Computed values

r²SCAN run on trigonal Hf1 Se4 Sn1 (No. 164) finished: calculated widest DOS gap near the Fermi level E_F = 0.767 eV, calculated energy gap between occupied and unoccupied states = 0.767 eV
PBE run on orthorhombic nickel germanide finished: formation energy from the elements = -0.31 eV/atom
PBEsol run on orthorhombic Ge1 Si2 (No. 44) finished: cell volume per atom = 21.0 Å^3/atom
PBE run on NiAg2Al3 (P4/mmm), (110) surface, 6.3 Å film finished: mean density of states in a window of roughly ±0.2 eV centred on E_F = 0.355 states/eV per atom
PBEsol run on rutile chromium dioxide, (001) face, film thickness 7.2 Å finished: magnetization M = 0.67 μB per atom
PBEsol run on vacancy-ordered double perovskite Cs2SnBr6 (Fm-3m) (remark: doubtful) finished: orientationally averaged electronic relative permittivity ε_r,∞ = 3.637, long-wavelength refractive index n_∞ averaged over polarisation directions = 1.907
PBEsol run on orthorhombic Cd3 Ir3 La1 Th2 (No. 38) finished: mean density of states in a window of roughly ±0.4 eV centred on E_F = 0.652 states/eV per atom, energy of mixing ΔE_mix (reference states: ThIrCd and LaIrCd, both in space group P6̄2m) = -10.35 meV/atom
HSE06 run on rhombohedral Bi1 Ge1 Sc1 Te4 (No. 160), substitutional antimony impurity at the scandium site, substituted fraction x = 1/4 finished: calculated widest DOS gap near the Fermi level E_F = 1.175 eV, calculated energy gap between occupied and unoccupied states = 1.175 eV
PBE+D3(BJ) run on monoclinic selenium monosulfide (No. 3), neutral vacant selenium site (next to 2 S), 24-atom supercell finished: mean outward displacement of first-shell atoms from the defect site = -0.032 Å, maximum host-atom displacement = 0.217 Å
PBE+D3(BJ) run on rhombohedral Al2 N1 P1 (No. 160) finished: second-order elastic constant C33 = 286.4 GPa, second-order elastic constant C44 = 52.15 GPa
PET-OMat-S (machine-learned potential) run on cubic S3 Se1 Sn4 (No. 221) finished: formation energy from the elements = -0.42 eV/atom
optB88-vdW run on orthorhombic Al2 Cu1 Ir1 (No. 47), neutral vacant copper site, -3% biaxial strain in the (100) plane, 32-atom supercell finished: mean density of states in a window of roughly ±0.4 eV centred on E_F = 0.336 states/eV per atom
PET-OMat-S (machine-learned potential) run on In3Ga2PAs4 (R3m), (11-20) surface, 4.2 Å film finished: surface formation energy = 0.39 J/m^2
WC run on tetragonal C1 N3 Ti4 (No. 123), (110) face, film thickness 6.3 Å finished: calculated band gap = 0.00 eV
LDA run on trigonal Ga1 Ge2 Sb1 Te5 (No. 156), neutral germanium antisite on the antimony site, vs. pure elements, 36 atoms/cell (remark: doubtful: it includes the strain energy of another functional's geometry) finished: E_f = 0.20 eV
PBE0+D3(BJ)-ATM run on rutile (titanium dioxide), (110) face, film thickness 9.7 Å finished: electron affinity = 5.19 eV; vs expt.: TiO2 (rutile, P42/mnm): electron affinity = 4 eV